Formula & System & Method & Effective coordination number of Ga & Mean bond length of Ga [Å] & Effective coordination number of Be & Mean bond length of Be [Å] & Effective coordination number of Zr & Mean bond length of Zr [Å] \\
\hline
wurtzite GaN with Be on 4.17% of the cation sites and Zr on 4.17% of the cation sites & stress-free, one quasi-random Ga44Be2Zr2N48 cell & r2SCAN+rVV10 & 4.0 & 1.945 & 4.0 & 1.823 & 4.0 & 2.054 \\